Relaxed structures from a DFT study of Cr at the coincidence interface of Mo(110) with Si-terminated 3C-SiC(111)

They can include metastable forms and reference structures, such as a clean host or a free molecule. Learned potentials proposed many of the starting structures, and made any amorphous part.

A slab (C40CrMo70Si40, net moment 5.9 μB), relaxed in r2SCAN with the first 32 atoms held:
151
Lattice="-2.7286 7.7175 0 -10.9142 0 0 0 0 34.14" pbc="T T F"
Si -5.492 0.038 13.994
Si -0.035 0.038 13.994
Si -10.912 3.148 14.042
Si -5.455 3.148 14.042
Si -8.202 4.701 14.045
Si -2.745 4.701 14.045
Si -10.917 6.227 13.978
Si -5.46 6.227 13.978
Si -8.182 1.572 14.055
Si -2.725 1.572 14.055
C -7.278 0.025 14.513
C -1.821 0.025 14.513
C -10.006 4.699 14.537
C -4.549 4.699 14.537
C -12.711 6.24 14.628
C -7.254 6.24 14.628
C -7.26 3.145 14.731
C -1.803 3.145 14.731
C -10.028 1.592 14.758
C -4.571 1.592 14.758
Mo -12.339 5.031 16.548
Mo -6.882 5.031 16.548
Mo -11.343 2.441 16.65
Mo -8.581 2.448 16.601
Mo -5.886 2.441 16.65
Mo -3.124 2.448 16.601
Mo -13.046 7.61 16.584
Mo -10.358 7.602 16.65
Mo -7.589 7.61 16.584
Mo -4.901 7.602 16.65
Mo -9.587 5.02 16.657
Mo -4.13 5.02 16.657
Cr -3.716 0.046 4.62
Si -0.079 0.048 6.527
Si -5.464 0.05 6.46
Si -2.81 1.544 6.46
Si -8.236 1.589 6.494
Si -10.97 3.132 6.487
Si -5.504 3.121 6.523
Si -8.226 4.696 6.531
Si -2.786 4.678 6.478
Si -10.961 6.224 6.489
Si -5.535 6.267 6.46
C -1.879 3.115 7.048
C -4.604 4.698 7.049
C -7.298 0.047 7.06
C -10.05 1.591 7.087
C -7.323 3.133 7.092
C -10.049 4.677 7.087
C -12.775 6.22 7.078
C -1.857 0.047 7.162
C -4.6 1.602 7.16
C -7.323 6.218 7.159
Si -7.302 0.047 8.98
Si -1.854 0.048 9.024
Si -10.045 1.594 8.995
Si -4.588 1.596 9.024
Si -7.315 3.132 9.001
Si -1.866 3.125 8.973
Si -10.041 4.679 8.993
Si -4.587 4.686 8.979
Si -12.767 6.219 8.987
Si -7.309 6.222 9.024
C -9.117 0.052 9.591
C -3.665 0.055 9.631
C -6.406 1.589 9.626
C -0.942 1.596 9.622
C -9.128 3.137 9.616
C -3.67 3.146 9.614
C -11.856 4.666 9.59
C -6.391 4.668 9.613
C -9.123 6.221 9.617
C -3.657 6.217 9.615
Si -9.111 0.049 11.49
Si -3.655 0.05 11.509
Si -6.398 1.591 11.519
Si -0.936 1.598 11.515
Si -9.121 3.14 11.518
Si -3.661 3.144 11.516
Si -11.846 4.672 11.493
Si -6.383 4.672 11.503
Si -9.119 6.217 11.509
Si -3.656 6.214 11.508
C -10.913 0.053 12.108
C -5.459 0.052 12.116
C -8.215 1.604 12.144
C -2.755 1.608 12.146
C -10.936 3.126 12.139
C -5.478 3.121 12.141
C -8.184 4.675 12.131
C -2.726 4.674 12.134
C -10.937 6.218 12.08
C -5.475 6.218 12.087
Mo -9.497 1.161 18.833
Mo -6.762 1.179 18.796
Mo -4.042 1.16 18.834
Mo -1.303 1.178 18.792
Mo -10.442 3.726 18.786
Mo -7.707 3.747 18.821
Mo -4.987 3.727 18.782
Mo -2.249 3.746 18.822
Mo -11.347 6.3 18.824
Mo -8.593 6.313 18.837
Mo -5.893 6.3 18.827
Mo -3.132 6.313 18.839
Mo -11.335 2.452 21.038
Mo -8.605 2.452 21.036
Mo -5.873 2.452 21.038
Mo -3.148 2.452 21.014
Mo -12.231 5.017 21.046
Mo -6.784 5.023 21.03
Mo -13.15 7.595 21.026
Mo -7.704 7.602 21.042
Mo -9.513 5.037 21.053
Mo -4.054 5.03 21.052
Mo -10.424 7.586 21.06
Mo -4.969 7.594 21.059
Mo -9.516 1.167 23.275
Mo -6.788 1.151 23.275
Mo -4.067 1.158 23.276
Mo -1.329 1.169 23.25
Mo -7.695 3.738 23.274
Mo -4.965 3.735 23.255
Mo -2.23 3.748 23.274
Mo -10.421 3.753 23.279
Mo -11.334 6.321 23.285
Mo -8.606 6.301 23.287
Mo -5.884 6.314 23.254
Mo -3.141 6.308 23.256
Mo -5.894 2.447 25.495
Mo -11.318 2.46 25.495
Mo -8.605 2.452 25.471
Mo -3.148 2.452 25.511
Mo -12.248 5.037 25.541
Mo -9.526 5.03 25.523
Mo -6.799 5.031 25.505
Mo -4.067 5.029 25.479
Mo -13.141 7.592 25.504
Mo -10.415 7.593 25.524
Mo -7.693 7.586 25.541
Mo -4.96 7.594 25.48
Mo -1.296 1.123 27.631
Mo -9.603 1.229 27.611
Mo -4.003 1.187 27.568
Mo -6.82 1.299 27.572
Mo -10.396 3.606 27.568
Mo -7.606 3.675 27.613
Mo -2.295 3.719 27.569
Mo -5.005 3.781 27.63
Mo -5.767 6.291 27.634
Mo -3.26 6.333 27.634

A slab (C40CrMo69Si40, net moment 2 μB), relaxed in r2SCAN with the first 32 atoms held:
150
Lattice="-2.7286 7.7175 0 -10.9142 0 0 0 0 34.14" pbc="T T F"
Si -5.492 0.038 13.994
Si -0.035 0.038 13.994
Si -10.912 3.148 14.042
Si -5.455 3.148 14.042
Si -8.202 4.701 14.045
Si -2.745 4.701 14.045
Si -10.917 6.227 13.978
Si -5.46 6.227 13.978
Si -8.182 1.572 14.055
Si -2.725 1.572 14.055
C -7.278 0.025 14.513
C -1.821 0.025 14.513
C -10.006 4.699 14.537
C -4.549 4.699 14.537
C -12.711 6.24 14.628
C -7.254 6.24 14.628
C -7.26 3.145 14.731
C -1.803 3.145 14.731
C -10.028 1.592 14.758
C -4.571 1.592 14.758
Mo -12.339 5.031 16.548
Mo -6.882 5.031 16.548
Mo -11.343 2.441 16.65
Mo -8.581 2.448 16.601
Mo -5.886 2.441 16.65
Mo -3.124 2.448 16.601
Mo -13.046 7.61 16.584
Mo -10.358 7.602 16.65
Mo -7.589 7.61 16.584
Mo -4.901 7.602 16.65
Mo -9.587 5.02 16.657
Mo -4.13 5.02 16.657
Si -5.511 0.049 6.502
Si -0.054 0.049 6.502
Si -8.242 1.587 6.505
Si -2.785 1.587 6.505
Si -10.969 3.136 6.501
Si -5.512 3.136 6.501
Si -8.239 4.677 6.5
Si -2.781 4.677 6.5
Si -10.966 6.224 6.502
Si -5.509 6.224 6.502
C -7.318 0.047 7.099
C -1.861 0.047 7.099
C -10.051 1.594 7.099
C -4.594 1.594 7.099
C -7.324 3.131 7.096
C -1.867 3.131 7.096
C -10.049 4.68 7.095
C -4.592 4.68 7.095
C -12.776 6.221 7.094
C -7.318 6.221 7.094
Si -7.311 0.047 8.999
Si -1.854 0.047 8.999
Si -10.044 1.594 9.001
Si -4.587 1.594 9.001
Si -7.317 3.132 8.998
Si -1.86 3.132 8.998
Si -10.041 4.679 8.997
Si -4.584 4.679 8.997
Si -12.766 6.221 8.996
Si -7.309 6.221 8.996
C -9.122 0.054 9.605
C -3.665 0.054 9.605
C -6.401 1.59 9.619
C -0.944 1.59 9.62
C -9.128 3.138 9.62
C -3.671 3.137 9.62
C -11.852 4.671 9.606
C -6.395 4.671 9.606
C -9.117 6.221 9.611
C -3.66 6.221 9.612
Si -9.112 0.05 11.498
Si -3.655 0.05 11.498
Si -6.395 1.593 11.516
Si -0.937 1.593 11.516
Si -9.121 3.14 11.52
Si -3.664 3.14 11.52
Si -11.844 4.675 11.501
Si -6.387 4.675 11.5
Si -9.115 6.217 11.507
Si -3.658 6.217 11.507
C -10.913 0.053 12.111
C -5.456 0.053 12.111
C -8.213 1.605 12.144
C -2.756 1.604 12.143
C -10.937 3.124 12.139
C -5.48 3.124 12.139
C -8.185 4.675 12.132
C -2.728 4.674 12.132
C -10.934 6.219 12.082
C -5.477 6.219 12.082
Mo -9.496 1.161 18.833
Mo -6.761 1.179 18.796
Mo -4.041 1.16 18.834
Mo -1.303 1.177 18.793
Mo -10.441 3.725 18.786
Mo -7.706 3.747 18.82
Mo -4.987 3.727 18.782
Mo -2.249 3.746 18.822
Mo -11.346 6.299 18.824
Mo -8.592 6.313 18.837
Mo -5.893 6.299 18.827
Mo -3.131 6.313 18.838
Mo -8.603 2.449 21.035
Mo -11.334 2.452 21.037
Mo -5.874 2.452 21.036
Mo -3.149 2.452 21.015
Mo -12.23 5.017 21.044
Mo -6.783 5.022 21.03
Mo -13.149 7.594 21.026
Mo -7.701 7.6 21.042
Mo -9.511 5.035 21.054
Mo -4.054 5.03 21.051
Mo -10.421 7.584 21.063
Mo -4.968 7.592 21.058
Mo -1.329 1.166 23.246
Mo -6.783 1.149 23.275
Mo -9.512 1.168 23.272
Mo -4.068 1.153 23.273
Mo -4.972 3.739 23.256
Mo -2.23 3.748 23.271
Mo -10.417 3.754 23.273
Mo -7.683 3.75 23.284
Mo -11.329 6.319 23.287
Mo -8.593 6.292 23.294
Mo -5.891 6.302 23.263
Mo -3.14 6.307 23.253
Mo -3.152 2.449 25.501
Mo -11.316 2.461 25.485
Mo -8.597 2.467 25.45
Mo -5.898 2.466 25.477
Mo -12.249 5.035 25.532
Mo -9.489 5.034 25.511
Cr -6.797 5.027 25.473
Mo -4.091 5.027 25.461
Mo -7.681 7.548 25.536
Mo -13.14 7.59 25.501
Mo -10.403 7.594 25.522
Mo -4.971 7.58 25.462
Mo -4.01 1.18 27.549
Mo -6.818 1.324 27.544
Mo -10.38 3.614 27.547
Mo -2.308 3.722 27.55
Mo -7.612 3.754 27.526
Mo -1.296 1.118 27.614
Mo -9.596 1.241 27.598
Mo -5.026 3.802 27.576
Mo -5.807 6.283 27.568
Mo -3.271 6.338 27.616

A slab (C40CrMo69Si40, net moment 3.2 μB), relaxed in r2SCAN with the first 32 atoms held:
150
Lattice="-2.7286 7.7175 0 -10.9142 0 0 0 0 34.14" pbc="T T F"
Si -5.492 0.038 13.994
Si -0.035 0.038 13.994
Si -10.912 3.148 14.042
Si -5.455 3.148 14.042
Si -8.202 4.701 14.045
Si -2.745 4.701 14.045
Si -10.917 6.227 13.978
Si -5.46 6.227 13.978
Si -8.182 1.572 14.055
Si -2.725 1.572 14.055
C -7.278 0.025 14.513
C -1.821 0.025 14.513
C -10.006 4.699 14.537
C -4.549 4.699 14.537
C -12.711 6.24 14.628
C -7.254 6.24 14.628
C -7.26 3.145 14.731
C -1.803 3.145 14.731
C -10.028 1.592 14.758
C -4.571 1.592 14.758
Mo -12.339 5.031 16.548
Mo -6.882 5.031 16.548
Mo -11.343 2.441 16.65
Mo -8.581 2.448 16.601
Mo -5.886 2.441 16.65
Mo -3.124 2.448 16.601
Mo -13.046 7.61 16.584
Mo -10.358 7.602 16.65
Mo -7.589 7.61 16.584
Mo -4.901 7.602 16.65
Mo -9.587 5.02 16.657
Mo -4.13 5.02 16.657
Si -5.511 0.048 6.502
Si -0.054 0.048 6.502
Si -8.242 1.587 6.505
Si -2.785 1.587 6.505
Si -10.969 3.136 6.501
Si -5.512 3.136 6.501
Si -8.239 4.677 6.5
Si -2.782 4.677 6.5
Si -10.966 6.224 6.502
Si -5.509 6.224 6.502
C -7.318 0.047 7.099
C -1.861 0.047 7.099
C -10.051 1.594 7.099
C -4.594 1.594 7.099
C -7.324 3.131 7.096
C -1.867 3.131 7.096
C -10.049 4.68 7.095
C -4.592 4.68 7.095
C -12.776 6.221 7.094
C -7.318 6.221 7.094
Si -7.311 0.047 8.998
Si -1.854 0.047 8.998
Si -10.044 1.594 9.001
Si -4.587 1.594 9.001
Si -7.317 3.132 8.998
Si -1.86 3.132 8.998
Si -10.041 4.679 8.997
Si -4.584 4.679 8.997
Si -12.766 6.221 8.996
Si -7.309 6.221 8.996
C -9.122 0.054 9.605
C -3.665 0.054 9.605
C -6.401 1.59 9.619
C -0.944 1.59 9.619
C -9.128 3.137 9.62
C -3.671 3.137 9.62
C -11.852 4.671 9.606
C -6.395 4.671 9.606
C -9.117 6.221 9.611
C -3.66 6.221 9.611
Si -3.655 0.05 11.498
Si -9.112 0.05 11.498
Si -6.394 1.593 11.516
Si -0.937 1.593 11.516
Si -9.121 3.14 11.52
Si -3.664 3.14 11.52
Si -11.844 4.675 11.501
Si -6.387 4.675 11.5
Si -9.115 6.217 11.507
Si -3.658 6.217 11.507
C -10.913 0.052 12.111
C -5.456 0.053 12.111
C -8.213 1.605 12.144
C -2.756 1.604 12.143
C -10.937 3.124 12.139
C -5.48 3.124 12.139
C -8.185 4.675 12.132
C -2.728 4.674 12.132
C -10.934 6.219 12.082
C -5.477 6.219 12.082
Mo -9.496 1.161 18.832
Mo -6.761 1.179 18.796
Mo -4.042 1.16 18.835
Mo -1.302 1.177 18.792
Mo -10.442 3.726 18.785
Mo -7.706 3.746 18.822
Mo -4.986 3.728 18.782
Mo -2.248 3.746 18.822
Mo -11.345 6.299 18.824
Mo -8.592 6.312 18.837
Mo -5.892 6.299 18.826
Mo -3.131 6.313 18.839
Mo -5.873 2.449 21.039
Mo -11.332 2.451 21.04
Mo -8.607 2.454 21.032
Mo -3.147 2.451 21.014
Mo -12.228 5.017 21.046
Mo -6.785 5.023 21.034
Mo -13.149 7.593 21.025
Mo -7.7 7.598 21.041
Mo -9.513 5.037 21.055
Mo -4.053 5.027 21.051
Mo -10.423 7.585 21.059
Mo -4.967 7.591 21.058
Mo -1.327 1.167 23.247
Mo -9.503 1.163 23.278
Mo -6.787 1.155 23.257
Mo -4.063 1.154 23.274
Mo -7.694 3.739 23.273
Mo -4.961 3.735 23.254
Mo -2.225 3.747 23.273
Mo -10.416 3.756 23.283
Mo -11.328 6.322 23.286
Mo -8.611 6.309 23.298
Mo -5.88 6.311 23.254
Mo -3.135 6.307 23.256
Mo -8.601 2.443 25.461
Mo -5.898 2.425 25.477
Mo -11.315 2.454 25.488
Mo -3.14 2.451 25.507
Mo -9.52 5.028 25.533
Mo -6.799 5.024 25.509
Mo -4.062 5.019 25.476
Mo -12.224 5.051 25.539
Mo -13.135 7.589 25.488
Cr -10.392 7.605 25.456
Mo -7.696 7.579 25.529
Mo -4.954 7.587 25.476
Mo -6.806 1.261 27.53
Mo -1.294 1.113 27.617
Mo -9.566 1.199 27.558
Mo -4.007 1.179 27.562
Mo -10.387 3.586 27.558
Mo -7.581 3.638 27.62
Mo -2.282 3.711 27.56
Mo -5.006 3.758 27.625
Mo -5.77 6.282 27.62
Mo -3.255 6.317 27.617

A slab (C40CrMo69Si40, net moment 2 μB), relaxed in r2SCAN with the first 32 atoms held:
150
Lattice="-2.7286 7.7175 0 -10.9142 0 0 0 0 34.14" pbc="T T F"
Si -5.492 0.038 13.994
Si -0.035 0.038 13.994
Si -10.912 3.148 14.042
Si -5.455 3.148 14.042
Si -8.202 4.701 14.045
Si -2.745 4.701 14.045
Si -10.917 6.227 13.978
Si -5.46 6.227 13.978
Si -8.182 1.572 14.055
Si -2.725 1.572 14.055
C -7.278 0.025 14.513
C -1.821 0.025 14.513
C -10.006 4.699 14.537
C -4.549 4.699 14.537
C -12.711 6.24 14.628
C -7.254 6.24 14.628
C -7.26 3.145 14.731
C -1.803 3.145 14.731
C -10.028 1.592 14.758
C -4.571 1.592 14.758
Mo -12.339 5.031 16.548
Mo -6.882 5.031 16.548
Mo -11.343 2.441 16.65
Mo -8.581 2.448 16.601
Mo -5.886 2.441 16.65
Mo -3.124 2.448 16.601
Mo -13.046 7.61 16.584
Mo -10.358 7.602 16.65
Mo -7.589 7.61 16.584
Mo -4.901 7.602 16.65
Mo -9.587 5.02 16.657
Mo -4.13 5.02 16.657
Si -5.511 0.049 6.502
Si -0.054 0.049 6.502
Si -8.242 1.587 6.505
Si -2.785 1.587 6.505
Si -10.969 3.136 6.501
Si -5.512 3.136 6.501
Si -8.239 4.677 6.5
Si -2.782 4.677 6.5
Si -10.966 6.224 6.502
Si -5.509 6.224 6.502
C -7.318 0.047 7.099
C -1.861 0.047 7.099
C -10.051 1.594 7.099
C -4.594 1.594 7.099
C -7.324 3.131 7.096
C -1.867 3.131 7.096
C -10.049 4.68 7.095
C -4.592 4.68 7.095
C -12.776 6.221 7.095
C -7.318 6.221 7.094
Si -7.311 0.047 8.998
Si -1.854 0.047 8.999
Si -10.044 1.594 9.001
Si -4.587 1.594 9.001
Si -7.317 3.132 8.998
Si -1.86 3.132 8.998
Si -10.041 4.679 8.997
Si -4.584 4.679 8.997
Si -12.766 6.221 8.996
Si -7.309 6.221 8.996
C -9.122 0.054 9.605
C -3.665 0.054 9.605
C -6.401 1.59 9.619
C -0.944 1.59 9.62
C -9.128 3.137 9.62
C -3.671 3.137 9.62
C -11.852 4.671 9.606
C -6.395 4.671 9.606
C -9.118 6.221 9.611
C -3.66 6.221 9.612
Si -9.112 0.05 11.498
Si -3.654 0.05 11.498
Si -6.394 1.593 11.516
Si -0.937 1.593 11.516
Si -9.121 3.14 11.52
Si -3.664 3.14 11.52
Si -11.844 4.675 11.501
Si -6.387 4.675 11.5
Si -9.115 6.217 11.507
Si -3.658 6.217 11.507
C -10.913 0.053 12.111
C -5.456 0.053 12.111
C -8.213 1.605 12.143
C -2.756 1.604 12.143
C -10.936 3.124 12.139
C -5.479 3.124 12.139
C -8.185 4.675 12.132
C -2.728 4.674 12.132
C -10.934 6.219 12.082
C -5.477 6.219 12.082
Mo -9.496 1.16 18.833
Mo -6.761 1.179 18.795
Mo -4.042 1.159 18.834
Mo -1.302 1.176 18.792
Mo -10.441 3.724 18.786
Mo -7.707 3.745 18.821
Mo -4.986 3.726 18.782
Mo -2.248 3.745 18.822
Mo -11.346 6.298 18.824
Mo -8.592 6.313 18.836
Mo -5.893 6.299 18.827
Mo -3.13 6.312 18.84
Mo -11.332 2.449 21.037
Mo -8.604 2.45 21.039
Mo -3.147 2.45 21.013
Mo -5.874 2.452 21.038
Mo -12.226 5.013 21.047
Mo -6.783 5.022 21.028
Mo -13.149 7.592 21.024
Mo -7.705 7.602 21.044
Mo -9.51 5.034 21.053
Mo -4.053 5.027 21.05
Mo -10.425 7.585 21.06
Mo -4.967 7.592 21.057
Mo -1.324 1.166 23.245
Mo -4.966 3.732 23.25
Mo -5.885 6.31 23.248
Mo -3.136 6.306 23.25
Mo -9.502 1.178 23.288
Mo -6.797 1.155 23.281
Mo -4.068 1.155 23.273
Mo -10.407 3.743 23.285
Mo -7.705 3.721 23.287
Mo -2.225 3.744 23.271
Mo -11.33 6.32 23.281
Mo -8.605 6.296 23.283
Cr -8.601 2.449 25.445
Mo -5.921 2.446 25.479
Mo -3.145 2.449 25.503
Mo -11.285 2.453 25.479
Mo -12.24 5.03 25.533
Mo -9.508 5.005 25.503
Mo -6.808 5.018 25.486
Mo -4.065 5.026 25.468
Mo -13.127 7.597 25.486
Mo -10.427 7.612 25.503
Mo -7.695 7.586 25.532
Mo -4.956 7.589 25.469
Mo -4 1.185 27.549
Mo -6.86 1.311 27.526
Mo -10.348 3.585 27.525
Mo -2.292 3.713 27.55
Mo -1.29 1.117 27.609
Mo -9.566 1.223 27.557
Mo -7.64 3.673 27.556
Mo -5.003 3.778 27.608
Mo -5.765 6.283 27.617
Mo -3.255 6.333 27.617

A slab (C40CrMo70Si40, net moment 7.9 μB), relaxed in r2SCAN with the first 32 atoms held:
151
Lattice="-2.7286 7.7175 0 -10.9142 0 0 0 0 34.14" pbc="T T F"
Si -5.492 0.038 13.994
Si -0.035 0.038 13.994
Si -10.912 3.148 14.042
Si -5.455 3.148 14.042
Si -8.202 4.701 14.045
Si -2.745 4.701 14.045
Si -10.917 6.227 13.978
Si -5.46 6.227 13.978
Si -8.182 1.572 14.055
Si -2.725 1.572 14.055
C -7.278 0.025 14.513
C -1.821 0.025 14.513
C -10.006 4.699 14.537
C -4.549 4.699 14.537
C -12.711 6.24 14.628
C -7.254 6.24 14.628
C -7.26 3.145 14.731
C -1.803 3.145 14.731
C -10.028 1.592 14.758
C -4.571 1.592 14.758
Mo -12.339 5.031 16.548
Mo -6.882 5.031 16.548
Mo -11.343 2.441 16.65
Mo -8.581 2.448 16.601
Mo -5.886 2.441 16.65
Mo -3.124 2.448 16.601
Mo -13.046 7.61 16.584
Mo -10.358 7.602 16.65
Mo -7.589 7.61 16.584
Mo -4.901 7.602 16.65
Mo -9.587 5.02 16.657
Mo -4.13 5.02 16.657
Cr -10.043 1.588 4.692
Si -10.938 0.096 6.483
Si -5.513 0.052 6.498
Si -8.298 1.589 6.485
Si -2.781 1.592 6.494
Si -10.941 3.089 6.481
Si -5.519 3.134 6.501
Si -8.238 4.671 6.493
Si -2.782 4.679 6.5
Si -10.975 6.224 6.492
Si -5.505 6.226 6.496
C -7.327 0.054 7.077
C -1.851 0.051 7.08
C -4.593 1.594 7.093
C -7.332 3.123 7.085
C -1.856 3.134 7.079
C -10.052 4.673 7.071
C -4.595 4.677 7.092
C -12.784 6.23 7.081
C -7.32 6.221 7.083
C -10.053 1.594 7.242
Si -7.316 0.05 8.988
Si -1.849 0.05 8.99
Si -4.587 1.594 8.997
Si -7.322 3.13 8.994
Si -1.855 3.132 8.991
Si -10.041 4.675 8.985
Si -4.585 4.679 8.995
Si -12.767 6.226 8.989
Si -7.311 6.221 8.99
Si -10.045 1.594 9.063
C -9.117 0.046 9.626
C -3.664 0.053 9.597
C -6.402 1.59 9.614
C -0.955 1.591 9.639
C -9.125 3.146 9.64
C -3.669 3.137 9.613
C -11.852 4.673 9.597
C -6.397 4.671 9.6
C -9.12 6.221 9.599
C -3.661 6.222 9.607
Si -9.108 0.044 11.506
Si -3.655 0.05 11.493
Si -6.396 1.594 11.512
Si -0.945 1.593 11.525
Si -9.118 3.146 11.528
Si -3.663 3.14 11.516
Si -11.843 4.674 11.496
Si -6.387 4.675 11.497
Si -9.115 6.217 11.501
Si -3.657 6.218 11.504
C -10.914 0.052 12.114
C -5.457 0.052 12.108
C -8.212 1.605 12.146
C -2.761 1.604 12.148
C -10.938 3.124 12.142
C -5.48 3.125 12.136
C -8.182 4.679 12.135
C -2.728 4.675 12.129
C -10.931 6.215 12.086
C -5.477 6.22 12.08
Mo -9.496 1.16 18.833
Mo -6.761 1.179 18.796
Mo -4.041 1.16 18.834
Mo -1.302 1.177 18.792
Mo -10.441 3.725 18.786
Mo -7.706 3.746 18.821
Mo -4.986 3.727 18.783
Mo -2.249 3.745 18.822
Mo -11.346 6.299 18.824
Mo -8.592 6.313 18.837
Mo -5.893 6.299 18.827
Mo -3.131 6.312 18.839
Mo -11.334 2.451 21.037
Mo -8.604 2.45 21.036
Mo -5.872 2.451 21.038
Mo -3.147 2.45 21.014
Mo -12.229 5.015 21.046
Mo -6.782 5.022 21.03
Mo -13.149 7.593 21.026
Mo -7.702 7.6 21.042
Mo -9.512 5.035 21.053
Mo -4.053 5.028 21.052
Mo -10.423 7.585 21.06
Mo -4.968 7.592 21.059
Mo -6.786 1.149 23.275
Mo -9.514 1.165 23.275
Mo -4.065 1.155 23.276
Mo -1.327 1.166 23.25
Mo -7.693 3.736 23.274
Mo -4.963 3.732 23.254
Mo -2.228 3.745 23.274
Mo -10.419 3.751 23.279
Mo -11.331 6.318 23.285
Mo -8.604 6.298 23.287
Mo -5.882 6.312 23.254
Mo -3.138 6.306 23.256
Mo -8.602 2.449 25.471
Mo -5.891 2.444 25.494
Mo -3.145 2.45 25.511
Mo -11.315 2.457 25.495
Mo -12.246 5.034 25.541
Mo -9.523 5.028 25.524
Mo -6.796 5.028 25.504
Mo -4.064 5.026 25.479
Mo -13.139 7.589 25.504
Mo -10.412 7.59 25.523
Mo -7.691 7.583 25.541
Mo -4.957 7.591 25.48
Mo -1.292 1.12 27.631
Mo -9.601 1.226 27.612
Mo -4.001 1.184 27.568
Mo -6.817 1.295 27.571
Mo -10.391 3.603 27.568
Mo -7.604 3.672 27.612
Mo -2.292 3.716 27.569
Mo -5.001 3.778 27.63
Mo -5.764 6.288 27.634
Mo -3.257 6.33 27.634

A slab (C40CrMo69Si40, net moment 12.4 μB), relaxed in r2SCAN with the first 32 atoms held:
150
Lattice="-2.7286 7.7175 0 -10.9142 0 0 0 0 34.14" pbc="T T F"
Si -5.492 0.038 13.994
Si -0.035 0.038 13.994
Si -10.912 3.148 14.042
Si -5.455 3.148 14.042
Si -8.202 4.701 14.045
Si -2.745 4.701 14.045
Si -10.917 6.227 13.978
Si -5.46 6.227 13.978
Si -8.182 1.572 14.055
Si -2.725 1.572 14.055
C -7.278 0.025 14.513
C -1.821 0.025 14.513
C -10.006 4.699 14.537
C -4.549 4.699 14.537
C -12.711 6.24 14.628
C -7.254 6.24 14.628
C -7.26 3.145 14.731
C -1.803 3.145 14.731
C -10.028 1.592 14.758
C -4.571 1.592 14.758
Mo -12.339 5.031 16.548
Mo -6.882 5.031 16.548
Mo -11.343 2.441 16.65
Mo -8.581 2.448 16.601
Mo -5.886 2.441 16.65
Mo -3.124 2.448 16.601
Mo -13.046 7.61 16.584
Mo -10.358 7.602 16.65
Mo -7.589 7.61 16.584
Mo -4.901 7.602 16.65
Mo -9.587 5.02 16.657
Mo -4.13 5.02 16.657
Si -5.509 0.048 6.498
Si -0.052 0.048 6.498
Si -8.241 1.59 6.499
Si -2.784 1.59 6.499
Si -10.969 3.135 6.498
Si -5.512 3.135 6.498
Si -8.239 4.677 6.498
Si -2.781 4.677 6.498
Si -10.966 6.221 6.496
Si -5.509 6.221 6.496
C -7.32 0.047 7.096
C -1.863 0.047 7.096
C -10.052 1.593 7.099
C -4.595 1.593 7.099
C -7.324 3.133 7.097
C -1.866 3.133 7.097
C -10.049 4.678 7.096
C -4.592 4.678 7.096
C -12.776 6.222 7.095
C -7.319 6.222 7.094
Si -7.312 0.047 8.997
Si -1.855 0.047 8.997
Si -10.045 1.594 9.001
Si -4.588 1.594 9.001
Si -7.317 3.133 8.999
Si -1.86 3.133 8.999
Si -10.041 4.678 8.998
Si -4.584 4.678 8.998
Si -12.767 6.221 8.997
Si -7.31 6.221 8.997
C -9.122 0.053 9.605
C -3.665 0.053 9.605
C -6.402 1.59 9.618
C -0.944 1.59 9.618
C -9.128 3.137 9.62
C -3.671 3.137 9.62
C -11.853 4.672 9.606
C -6.396 4.672 9.606
C -9.118 6.221 9.61
C -3.661 6.221 9.61
Si -3.655 0.05 11.498
Si -9.112 0.05 11.498
Si -6.395 1.593 11.515
Si -0.938 1.593 11.516
Si -9.121 3.14 11.52
Si -3.664 3.14 11.52
Si -11.844 4.675 11.501
Si -6.387 4.675 11.5
Si -9.115 6.217 11.507
Si -3.658 6.217 11.507
C -10.914 0.053 12.11
C -5.456 0.052 12.11
C -8.213 1.604 12.143
C -2.756 1.604 12.143
C -10.937 3.124 12.138
C -5.48 3.124 12.138
C -8.185 4.675 12.131
C -2.728 4.674 12.131
C -10.934 6.219 12.081
C -5.477 6.219 12.081
Mo -9.497 1.16 18.834
Mo -6.762 1.177 18.795
Mo -4.041 1.16 18.834
Mo -1.302 1.176 18.794
Mo -10.44 3.724 18.785
Mo -7.706 3.746 18.822
Mo -4.987 3.725 18.781
Mo -2.248 3.744 18.821
Mo -11.348 6.297 18.822
Mo -8.592 6.312 18.839
Mo -5.894 6.3 18.823
Mo -3.132 6.311 18.838
Mo -11.335 2.45 21.037
Mo -8.603 2.45 21.036
Mo -5.872 2.452 21.042
Mo -3.149 2.452 21.018
Mo -12.229 5.014 21.043
Mo -6.777 5.017 21.032
Mo -4.05 5.034 21.045
Mo -13.144 7.597 21.029
Mo -7.702 7.599 21.039
Mo -9.515 5.035 21.054
Mo -10.421 7.588 21.065
Mo -4.966 7.591 21.057
Mo -1.324 1.167 23.249
Mo -6.79 1.144 23.277
Mo -9.519 1.167 23.271
Mo -4.061 1.152 23.272
Mo -10.415 3.748 23.285
Mo -7.7 3.735 23.271
Mo -4.967 3.727 23.265
Mo -2.227 3.746 23.271
Mo -11.333 6.323 23.288
Mo -8.596 6.3 23.277
Mo -5.884 6.312 23.254
Mo -3.139 6.3 23.258
Mo -8.57 2.44 25.504
Mo -3.132 2.445 25.513
Mo -11.321 2.462 25.491
Mo -5.87 2.471 25.464
Mo -12.251 5.033 25.548
Mo -9.52 5.029 25.511
Mo -6.811 5.039 25.498
Mo -4.06 5.031 25.477
Mo -13.139 7.596 25.515
Mo -10.419 7.561 25.485
Mo -7.709 7.609 25.547
Mo -4.957 7.585 25.476
Mo -1.305 1.131 27.636
Mo -9.633 1.237 27.612
Cr -6.775 1.249 27.625
Mo -3.961 1.168 27.574
Mo -10.382 3.606 27.574
Mo -5.035 3.741 27.589
Mo -2.291 3.713 27.57
Mo -7.678 3.751 27.569
Mo -5.766 6.277 27.628
Mo -3.259 6.323 27.625
